DFT (r2SCAN) predicts that a Ga dangling bond (backed by three N) with Mg in place of the Ga near the interface of Al2O3 on Al0.25Ga0.75N(0001) (0.8 Å from the Al₂O₃/Ga-face Al₀.₂₅Ga₀.₇₅N(0001) interface (interface 1), on the Al₀.₂₅Ga₀.₇₅N side) (remark: one site in one model; not checked against measurements) has a passivation reaction energy (negative if exothermic) exchanging atoms with hcp Mg and α-Ga (Fermi level at mid-gap of Al0.25Ga0.75N) of -1.07 eV.
hybrid DFT (HSE06) gives a Mg_Ga substituent at a Ga dangling-bond site with three N back-bonds near the Si₃N₄/polar-GaN interfaces (0.6 Å from the Si₃N₄/Ga-face GaN(0001) interface (interface 1), on the GaN side) (remark: one site in one model; a hybrid's energy for a metal is a doubtful reference; not checked against measurements) a passivation reaction energy (negative if exothermic) exchanging atoms with hcp Mg and α-Ga (Fermi level at mid-gap of GaN) of -0.54 eV.